| crystal | space group | system | measured | functional | remark | result |
|---|---|---|---|---|---|---|
| adatom of H on free-standing monolayer WS2 (2H) under 2% biaxial compression | - | - | - | r2SCAN+rVV10 | the same atoms are lower as another defect; such values missed their lab check | (+/0) donor level above the valence band 0.94 eV; (+/0) donor level below the conduction band 1.17 eV; ε(+1/0) − E_vac -4.93 eV |
| SiI(ads) + H(ads) → HI(ads) + Si(ads) on Si-terminated NbSi2(10-12) | - | - | - | harmonic transition-state theory on rev-vdW-DF2 | this method missed its lab check on barriers; the saddle is mainly another motion than the bond's breaking | log10 k_b (s⁻¹ per site, unit coverages) at 300 °C 9.3 |
| gaseous POI2 | - | name: diiodooxophosphorus | - | ωB97X-D3(BJ) | - | net Hirshfeld charge on the P atom 0.29 e; net Hirshfeld charge on the O atom -0.32 e; Hirshfeld charge q(I) per atom 0.01 e; Hirshfeld spin population on the P atom 0.39; Hirshfeld spin population on the O atom 0.19; Hirshfeld spin population ρ_spin of each I 0.21 |
| Si dangling bond (backed by three O) with B in place of the Si near the interface of SiO2 on Si(001) | - | d_int = 3.1 Å (in a-SiO2, from interface #1) | - | HISS | one site in one model; shallow levels aren't counted | stable charge q for E_V ≤ E_F ≤ E_C of Si 0.00 e |
| SiMe3(NMe2) adsorbed on α-quartz SiO2(0001) with 9.7 geminal silanols per nm² | - | undissociated, 0.70 molecules/nm² | - | CCSD(T)-corrected RPA+rSE//r2SCAN+rVV10 | not checked against measurements | adsorption energy (negative if bound) -0.66 eV |
| ScCuSi | P-62m | - | a = 6.426, c = 3.922 Å (Fe2P type, X-ray powder diffraction) | DFT (r2SCAN) | - | lattice constant a 6.379 Å; lattice constant c 3.935 Å |
| cation-codoped polar orthorhombic Hf0.5Zr0.5O2 containing Y (6.25% of cation sites) and Ta (6.25% of cation sites) | - | (001) thin film under +2% epitaxial strain, equal biaxial, one Hf14Zr14Y2Ta2O64 SQS supercell, single-domain, Cartesian 1 along the longest lattice vector of the polar cell, 3 along +P with fluorite as the zero of polarization | - | DFT (LDA) | not checked against measurements | elastic modulus C11 305 GPa; elastic modulus C22 374 GPa; elastic modulus C33 344 GPa; elastic modulus C23 115 GPa; elastic modulus C13 93 GPa; elastic modulus C12 104 GPa |
| reduced-density amorphous InGaZnO4 (ρ = 5.24 g cm⁻³) | - | O atom (bonded to 4 Zn; 3.85 Å from the defect) at interstitial H (charge +1; as a hydroxyl; nearest metals Ga at 2.4 Å, Zn at 2.5 Å, In at 2.9 Å, Zn at 2.9 Å and Zn at 3.0 Å) | - | HSE06 on r2SCAN geometries | such values missed their lab check; a learned potential made the glass; includes a lasting rearrangement of the glass | ¹⁷O NMR quadrupolar coupling parameter C_Q 1.19 MHz |
| loss of one H atom from adsorbed C2H4 to the surface, forming CH2CH* and H*, on Si-terminated Mo5Si3(110) | - | - | - | optB88-vdW//rev-vdW-DF2 | not checked against measurements | energy of reaction with all species adsorbed separately 0.19 eV |
| LiAuSn | P63/mmc | geometry optimized at the r²SCAN level | - | HSE06 + Boltzmann transport with a constant mean free path | not checked against measurements | transverse ordinary magnetoresistance Δρ/ρ_0 (three-axis mean, B × mean free path = 100 T·nm) 2.5 %; transverse ordinary magnetoresistance Δρ/ρ_0 (three-axis mean, B × mean free path = 1000 T·nm) 51 %; longitudinal orbital MR (three-axis average, field × mean free path = 100 T nm) 1.0 %; longitudinal orbital MR (three-axis average, field × mean free path = 1000 T nm) 15 % |
| Si vacancy near the interface of SiO2 on 4H-SiC(11-20) | - | 0.7 Å into the 4H-SiC from interface 2, at a site bonded to 3 C + 1 O | - | HISS | one site in one model; shallow levels aren't counted; the defect moves or rebonds away from this site; includes a wider rearrangement of the stack; probably a metastable form | thermodynamically stable charge state with E_F at the 4H-SiC valence band maximum 2 e; q(E_F = E_C), 4H-SiC -2 e |
| Ge(110) with H termination away from the reaction site | - | reaction SiH4(g) → SiH3* + H* (dissociative adsorption) at two bonded surface atoms (bare Ge and bare Ge), surface supercell of 1.36 nm² | - | rev-vdW-DF2//r2SCAN+rVV10 | not checked against measurements | adsorption energy before reaction (negative if bound) -0.25 eV; reaction energy with the separated reactants as the zero of energy, to the product -1.20 eV |
| solid Hf(C5H4SiMe3)(C7H7) (C5H4SiMe3 has SMILES C[Si](C)(C)c1cc[cH-]c1, C7H7 has SMILES C1=CC=C[CH-]C=C1) | - | molecular crystal, sp. gr. P21/c, Z(primitive) = 4, assumed isotypic with the Zr analogue | - | rev-vdW-DF2 | - | density 1.924 g/cm³; lattice parameter along the unique axis 10.980 Å; lowest optic mode frequency at the Brillouin-zone centre 19 cm-1 |
| As dangling bond (back-bonded to two Ga) near the Al2O3/As-terminated GaAs(001) interface | - | 0.7 Å into the GaAs from interface 1, the upper As-terminated (001) face of GaAs against Al2O3, total charge 0, reaction: among the atoms of As• + H2O, a step that breaks O-H and forms As-H and Al-O | - | DFT (r2SCAN) | one path at one site in one model; a more direct path may be much lower; the reactants have a lower arrangement; the products have a lower arrangement; only H's modes are counted; not checked against measurements | zero-point energy contribution to the forward reaction barrier for hydrogen (¹H) -0.169 eV; zero-point energy contribution to the forward reaction barrier for deuterium -0.120 eV; zero-point vibrational energy correction to the reverse activation barrier, ordinary hydrogen (¹H) -0.081 eV; ΔZPE of the reverse barrier with deuterium -0.058 eV; ZPE correction to the reaction energy (H) -0.088 eV; zero-point energy correction to the reaction energy, with deuterium -0.062 eV |
| bare Mo(110) | - | reaction SiH2Cl2 → SiH2Cl* + Cl* (dissociative adsorption), 1.12 nm² cell | - | r2SCAN+rVV10 | not checked against measurements | adsorption energy before reaction (negative if bound) -2.87 eV; reaction energy with the separated reactants as the zero of energy, to the product -3.90 eV |
| pristine rhodium (111) substrate | - | Cl atom (bonded to Hf, and to Rh of the surface; one of 3 alike) of intact adsorbed HfCl4, adsorbed at an areal density of 1.01/nm² | - | r2SCAN ΔSCF on r2SCAN+rVV10 geometries | its lab check passed, but had no case like this | Cl 2p3/2 core-level binding energy relative to E_F (calibrated against one experimental peak) 198.36 eV |
| layer of adsorbed CO on Si/Ti-terminated C54-phase TiSi2(131) (lattice parameters a < b < c) | - | A = 1.11 nm² | - | r2SCAN+rVV10//rev-vdW-DF2 | not checked against measurements | mean energy of adsorption per adsorbed species at 12.7 nm⁻² (more negative = stronger binding, zero = unbound) -1.05 eV |
| non-crystalline Ga-Zn oxide of metal composition Ga:Zn = 1:5 | - | O atom (bonded to 3 Zn; 2.68 Å from the defect) at an O vacancy (charge +2; the missing O was bonded to 1 Ga and 2 Zn; nearest metals Zn at 2.3 Å, Zn at 2.6 Å, Zn at 2.7 Å, Zn at 2.7 Å and Ga at 3.1 Å) | - | LAK on r2SCAN geometries | such values missed their lab check; a learned potential made the glass; includes a lasting rearrangement of the glass | ¹⁷O NMR quadrupolar coupling parameter C_Q 3.78 MHz |
| zincblende indium phosphide | - | diffusion of phosphorus-site arsenic via phosphorus vacancies, path: the lowest for long-range travel, charge +1 | - | DFT (PBEsol) | - | barrier height for migration 2.13 eV |
| the reaction 13 Al(C2H5)3(g) + 3 TiF4(g) → Ti3Al(s) + 12 Al(C2H5)2F(g) + 15/2 C2H4(g) + 15/2 C2H6(g) | - | - | - | ωB97M(2) with measured sublimation enthalpies and rev-vdW-DF2's formation energy of the solid | the same calculation in ωB97M-V missed its lab check | enthalpy of reaction at 298 K -1.81 eV |
| bare Al(100) | - | recoil ejection of Al from the surface, kick 50° from the outward normal at a random open azimuth to the Al atom, which has 8 Al-Al bonds to the surface and is outermost, 1.27 nm² cell at 0 K | - | RPBE on r2SCAN geometries | the same calculation in r2SCAN missed its lab check on differences between elements' cohesive energies | unrelaxed removal energy of neutral Al (all atoms fixed) 3.66 eV |
| cubic gallium phosphide | - | gallium–phosphorus divacancy (V_{Ga}–V_{P}), charge +1, spin 1/2, about Cs symmetry, nucleus: Ga with 4 P at 2.34 to 2.41 Å, 5.77 Å from the atom with the most spin, mean of 2 alike | - | r2SCAN on HSE06 geometries | - | net unpaired spin inside the atomic Voronoi polyhedron 0.016 electrons |
| reaction H2* → 2 H* on Al/Ni-terminated NiAl(110) precovered with 7.5 Cl per nm² | - | A = 0.94 nm² | - | r2SCAN+rVV10//rev-vdW-DF2 | the same calculation in rev-vdW-DF2 missed its lab check on clean surfaces' barriers | activation energy from the adsorbed reactant 0.05 eV; transition-state energy relative to the separately adsorbed products 0.54 eV; transition-state energy referenced to the vapor-phase reactant -0.35 eV |
| Pd5TlSe | P4/mmm | geometry optimized at the r²SCAN level | - | LAK | - | mean Fermi velocity v_F 4.49 ×10⁵ m/s |
| monoclinic hafnium oxide | - | carbon–calcium defect pair (C_{O}–Ca_{Hf}), charge -1, at a 3-fold site of O, C1 symmetry, local vibrational mode: the only one | - | DFT (r2SCAN) | - | fraction of the mode's kinetic energy localized on the defect's C atom 0.74; fractional contribution to the kinetic energy of the mode from one oxygen atom located 1.48 Å from the defect carbon 0.20 |
| single gas-phase pair of neutral Nb and Cd atoms | - | lowest-energy electronic solution found, head-on encounter, energy as E_CM | - | scalar-relativistic MP2 | not checked against measurements | turning-point distance for a collision energy of 3000 eV 0.4913 Å |
| borosilicate glass with a 4:15 molar ratio of boron to silicon (model composition Si30B8O72) | - | reaction B-O + HF → B-F + H-O of one molecule with one B-O bond, one site chosen for a low-lying TS, bond length 1.37 Å, attacked B neighbors: 3 O, leaving O neighbors: 1 B + 1 Si, B–O–Si angle: 124° | - | r2SCAN+rVV10 | not checked against measurements; the glass is a bond-switching model | pre-reactive complex energy relative to the separated reactants (free molecule and empty glass) -0.59 eV |
| the reaction Co(CO)* → Co* + CO* on Co/Si-terminated CoSi(100) precovered with 13.7 Si per nm² | - | 1.17 nm² cell | - | harmonic transition-state theory on r2SCAN+rVV10//rev-vdW-DF2 | the same calculation in rev-vdW-DF2 missed its lab check on clean surfaces' barriers; the barrier may be too high, as the path starts above the reactants' lowest state; the saddle has no imaginary mode on a rigid slab; the slab's lower magnetic state isn't used | 200 °C forward rate constant, log10(k/s⁻¹) -6.2; 300 °C forward rate constant, log10(k/s⁻¹) -3.0; 400 °C forward rate constant, log10(k/s⁻¹) -0.7 |
| Bi adatom on free-standing monolayer 2H-MoS2 | - | - | - | hybrid DFT (HSE06) | - | preferred charge state when the Fermi level lies at the middle of the band gap 0.00 e; maximum stable charge state 1 e; lower limit of the stable charge-state range 0.00 e |
| CHCN adsorbed on the (100) facet of RuAl with Al as the terminating layer | - | - | - | rev-vdW-DF2 | - | q_ads (Bader) -1.67 e; adsorption-induced work function change at a coverage of one adsorbate per 1.07 nm² 0.43 eV; highest harmonic vibrational frequency of the adsorbate 3049 cm-1 |
| Ba2PdP3 | P21/c | structure optimized with r2SCAN, axes chosen so that c > b > a | - | r2SCAN + Boltzmann transport with a constant relaxation time | this method missed its lab check on Hall coefficients for a constant mean free path; without dispersion, so weakly bound layers or chains may lie too far apart; a component's sign depends on the scattering that is assumed; so anisotropic that a polycrystal's value can lie far from the mean | direction-averaged ordinary low-field Hall coefficient R_H at 295 K (negative for electrons) 12.3 ×10⁻¹⁰ m³/C |
| heavily B-doped Si3Ge (P-4m2) with 3.12% substitution on the Ge sublattice (3.8×10²⁰ cm⁻³) | - | long-range-ordered alloy, regularly spaced neutral dopants, constrained to the pristine r2SCAN cell, no SO coupling | - | HSE06 on r2SCAN geometries | not checked against measurements | relative band velocity at E_F (doped/undoped, with the dopant-array band-folding correction) 1; spectral weight of the unfolded band at the Fermi surface 99 %; projection of the band onto B atoms at the Fermi surface 1.0 %; projected weight of the undoped band on the atom to be replaced, at the Fermi surface 1.1 % |